- short-circuited TiN(111)/Al0.67Sc0.33N(0001)/TiN(111) capacitor with a wurtzite film and Ti-terminated electrodes, 8 cation planes thick, ordered alloy with zigzag chains of the rarer cation, rock-salt TiN strained to fit the film, abrupt single-domain model, polarized from bottom to top, with one added N atom in the top electrode, one per 55 Å², neutral cell: PBEsol on r2SCAN+rVV10 geometries (remark: not checked against measurements; the electrode is strained by up to 5.6%) formation energy of the added N, relative to N2 at 0 K, uncorrected 5.09 eV
- short-circuited Pt(111)/wurtzite Al0.67Sc0.33N(0001)/Pt(111) capacitor, 8 cation planes thick, ordered alloy with zigzag chains of the rarer cation, fcc Pt strained to fit the film, abrupt single-domain model, polarized from bottom to top, with one added N atom in the layer of cation plane 7 from the bottom, one per 55 Å², neutral cell: spin-polarized r2SCAN+rVV10 on geometries relaxed without spin (remark: not checked against measurements) formation energy of the added N, relative to N2 at 0 K, uncorrected 2.83 eV